Ba₂FeO₃ (P2₁/c, no. 14) was studied in hybrid DFT (HSE06), where its computed smallest direct band-gap energy Eg,dir equals 3.46 eV and its ρ equals 5.38 g/cm³. Within hybrid DFT (HSE06), Cs₃BiCl₆ (R-3c, no. 167) is found to have a computed smallest direct band-gap energy Eg,dir of 5.12 eV. orthorhombic La₂CoO₄ was studied in r²SCAN+U, where its computed smallest direct band-gap energy Eg,dir equals 2.51 eV. Within hybrid DFT (HSE06), Pb₇As₆O₂₁Cl₂ (P6₃/m, no. 176) is found to have a computed smallest direct band-gap energy Eg,dir of 4.01 eV. Within r²SCAN+rVV10, SeS (C2) is found to have a computed smallest direct band-gap energy Eg,dir of 1.60 eV. Li3Y3ZrO8 (C222) was studied in hybrid DFT (HSE06), where its computed smallest direct band-gap energy Eg,dir equals 5.92 eV, its ρ equals 4.27 g/cm³ and its formation energy with respect to competing phases equals 50 meV atom⁻¹. Within r²SCAN+U, SrMnCl₄ (P2₁/c, no. 14) is found to have a computed smallest direct band-gap energy Eg,dir of 4.83 eV. Within hybrid DFT (HSE06), PdSi₂S₅ (Amm2, no. 38) is found to have a computed smallest direct band-gap energy Eg,dir of 3.01 eV.